Simulation summary

Q: What does r²SCAN give for tetragonal V2MnNiIr2Al2 (P-4m2)?
A: The electrons per atom (filled shells, Ir 5d) is 8.1, the band centre from the Fermi level (filled shells, Ir 5d) is -4.03 eV, the electrons per atom (filled shells, Al 3p) is 2.6 and the band centre from the Fermi level (filled shells, Al 3p) is -4.31 eV.

Q: What does r²SCAN give for orthorhombic Ti3AlN (Cmcm)?
A: The electrons per atom (filled shells, Ti 3d) is 2.8, the band centre from the Fermi level (filled shells, Ti 3d) is -1.87 eV, the electrons per atom (filled shells, Al 3p) is 2.6, the band centre from the Fermi level (filled shells, Al 3p) is -2.35 eV, the electrons per atom (filled shells, N 2p) is 4.1 and the band centre from the Fermi level (filled shells, N 2p) is -5.24 eV.

Q: What does r²SCAN give for rhombohedral Ti2CSb (R-3m)?
A: The electrons per atom (filled shells, Sb 5p) is 3.6 and the band centre from the Fermi level (filled shells, Sb 5p) is -3.88 eV.

Task: estimate the r²SCAN result for La2NiSnN (P21/m).
Answer: electrons per atom (filled shells, Sn 5s) 1.4, band centre from the Fermi level (filled shells, Sn 5s) -7.07 eV, electrons per atom (filled shells, Sn 5p) 3.1, band centre from the Fermi level (filled shells, Sn 5p) -1.58 eV, electrons per atom (filled shells, N 2p) 4.0 and band centre from the Fermi level (filled shells, N 2p) -3.32 eV

Task: estimate the r²SCAN+rVV10 result for monoclinic C4H16In2N2S7Sb2 (C2/c).
Answer: electrons per atom (filled shells, In 5p) 1.4, band centre from the valence band top (filled shells, In 5p) -4.43 eV, electrons per atom (filled shells, Sb 5s) 1.8, band centre from the valence band top (filled shells, Sb 5s) -7.71 eV, electrons per atom (filled shells, Sb 5p) 2.3 and band centre from the valence band top (filled shells, Sb 5p) -2.85 eV

Task: estimate the r²SCAN result for CaLaIrGa (Amm2).
Answer: electrons per atom (filled shells, Ga 4s) 1.4, band centre from the Fermi level (filled shells, Ga 4s) -6.42 eV, electrons per atom (filled shells, Ga 4p) 2.5 and band centre from the Fermi level (filled shells, Ga 4p) -2.19 eV

Task: estimate the r²SCAN result for rhombohedral PdAu2Sn4 (R-3m).
Answer: electrons per atom (filled shells, Sn 5p) 2.5 and band centre from the Fermi level (filled shells, Sn 5p) -3.52 eV

Q: What does r²SCAN+U give for Na2CaUO4 (P2/m)?
A: The electrons per atom (filled shells, U 6d) is 1.6, the band centre from the valence band top (filled shells, U 6d) is -5.04 eV, the electrons per atom (filled shells, U 5f) is 2.8, the band centre from the valence band top (filled shells, U 5f) is -1.44 eV, the electrons per atom (filled shells, O 2p) is 5.0 and the band centre from the valence band top (filled shells, O 2p) is -4.23 eV.

Q: What does r²SCAN+U give for trigonal CuNiInF6 (P-31c)?
A: The electrons per atom (filled shells, Cu 3d) is 9.7, the band centre from the Fermi level (filled shells, Cu 3d) is -0.39 eV, the electrons per atom (filled shells, Ni 3d) is 8.2, the band centre from the Fermi level (filled shells, Ni 3d) is -5.30 eV, the electrons per atom (filled shells, In 5s) is 0.5 and the band centre from the Fermi level (filled shells, In 5s) is -9.00 eV.

Q: What does r²SCAN+U give for triclinic MgFeV(P2O7)2 (P1)?
A: The electrons per atom (filled shells, Fe 3d) is 5.6, the band centre from the valence band top (filled shells, Fe 3d) is -7.33 eV, the electrons per atom (filled shells, V 3d) is 3.0, the band centre from the valence band top (filled shells, V 3d) is -2.12 eV, the electrons per atom (filled shells, P 3p) is 1.1 and the band centre from the valence band top (filled shells, P 3p) is -6.90 eV.

Q: What does r²SCAN+U give for monoclinic CsMnHP3O10 (C2)?
A: The electrons per atom (filled shells, P 3p) is 1.1, the band centre from the valence band top (filled shells, P 3p) is -6.14 eV, the electrons per atom (filled shells, O 2p) is 5.0 and the band centre from the valence band top (filled shells, O 2p) is -3.65 eV.

Task: estimate the r²SCAN result for orthorhombic Co3RhPt4 (Pmma).
Answer: electrons per atom (filled shells, Co 3d) 7.6, band centre from the Fermi level (filled shells, Co 3d) -2.91 eV, electrons per atom (filled shells, Rh 4d) 8.3, band centre from the Fermi level (filled shells, Rh 4d) -3.03 eV, electrons per atom (filled shells, Pt 5d) 9.0 and band centre from the Fermi level (filled shells, Pt 5d) -3.82 eV

Task: estimate the r²SCAN+rVV10 result for monoclinic C12H12Br2CdN2 (C2/c).
Answer: electrons per atom (filled shells, C 2p) 2.8, band centre from the valence band top (filled shells, C 2p) -4.80 eV, electrons per atom (filled shells, Br 4p) 5.7 and band centre from the valence band top (filled shells, Br 4p) -0.85 eV

Q: What does r²SCAN give for orthorhombic MgNiGe2 (Cmcm)?
A: The electrons per atom (filled shells, Ni 3d) is 8.9, the band centre from the Fermi level (filled shells, Ni 3d) is -2.64 eV, the electrons per atom (filled shells, Ge 4s) is 1.6, the band centre from the Fermi level (filled shells, Ge 4s) is -8.86 eV, the electrons per atom (filled shells, Ge 4p) is 3.1 and the band centre from the Fermi level (filled shells, Ge 4p) is -4.14 eV.

Task: estimate the r²SCAN result for orthorhombic Ca2RhCuIn (Imm2).
Answer: electrons per atom (filled shells, In 5p) 2.8 and band centre from the Fermi level (filled shells, In 5p) -2.38 eV

Q: What does r²SCAN give for orthorhombic BaAg2ZnIn (Imm2)?
A: The electrons per atom (filled shells, Ba 5p) is 6.0, the band centre from the Fermi level (filled shells, Ba 5p) is -13.82 eV, the electrons per atom (filled shells, Ag 4d) is 9.9, the band centre from the Fermi level (filled shells, Ag 4d) is -4.90 eV, the electrons per atom (filled shells, Zn 3d) is 10 and the band centre from the Fermi level (filled shells, Zn 3d) is -7.39 eV.